First-principles data

| formula | space group | case | theory | result |
|---|---|---|---|---|
| zinc-blende AlP | F-43m | Co on Al's site | the study of a defect (r²SCAN, along one configuration coordinate) | FWHM of the defect emission band at room temperature 0.30 eV; total Huang-Rhys (HR) factor of the defect centre 5.5 |
| rhombohedral NiSi64 | R-3m | Si-site Co (CoSi) | the study of a defect (r²SCAN, along one configuration coordinate) | FWHM of the defect emission band at room temperature 0.19 eV; total Huang-Rhys (HR) factor of the defect centre 3.3 |
| monoclinic Pb3TiO5 | P21 | Pb-site Li (LiPb) | the study of a defect (r²SCAN, along one configuration coordinate) | FWHM of the defect emission band at room temperature 0.55 eV; total Huang-Rhys (HR) factor of the defect centre 14.2 |
| tetragonal Sr2HfO4 | P42/ncm | Hf-site Lu (LuHf) | the study of a defect (r²SCAN, along one configuration coordinate) | FWHM of the defect emission band at room temperature 0.61 eV; total Huang-Rhys (HR) factor of the defect centre 11.3 |
| monoclinic SiSe2 | P21/c | Si-site Mn (MnSi) | the study of a defect (r²SCAN+rVV10, along one configuration coordinate) | FWHM of the defect emission band at room temperature 0.36 eV; total Huang-Rhys (HR) factor of the defect centre 15.6 |
| tetragonal Ag6GeO4(SO4) | I41/amd | Ge-site Sc (ScGe) | the study of a defect (r²SCAN, along one configuration coordinate) | FWHM of the defect emission band at room temperature 0.25 eV |
| alpha-As2Se3 | - | Se-site P (PSe) | the study of a defect (r²SCAN+rVV10, along one configuration coordinate) | FWHM of the defect emission band at room temperature 0.41 eV; total Huang-Rhys (HR) factor of the defect centre 55.1 |
| monoclinic BeSnAsP | Cc | Sn-site Bi (BiSn) | the study of a defect (r²SCAN, along one configuration coordinate) | FWHM of the defect emission band at room temperature 0.21 eV; total Huang-Rhys (HR) factor of the defect centre 3.8 |
| rhombohedral Mg2TeSe | R3m | Mg-site Ag (AgMg) | the study of a defect (r²SCAN+rVV10, along one configuration coordinate) | FWHM of the defect emission band at room temperature 0.29 eV; total Huang-Rhys (HR) factor of the defect centre 9.5 |
| rhombohedral C60 polymer (C) | - | substitutional Rh atom (RhC) | the study of a defect (r²SCAN+rVV10, along one configuration coordinate) | FWHM of the defect emission band at room temperature 0.15 eV |
| wolframite-type ScTaO4 | P2/c | Zr on Ta's site | the study of a defect (r²SCAN, along one configuration coordinate) | FWHM of the defect emission band at room temperature 0.67 eV; total Huang-Rhys (HR) factor of the defect centre 20.6 |
| monoclinic SiO2 | Cm | Si-site Ga (GaSi) | the study of a defect (r²SCAN, along one configuration coordinate) | FWHM of the defect emission band at room temperature 0.89 eV; total Huang-Rhys (HR) factor of the defect centre 17.7 |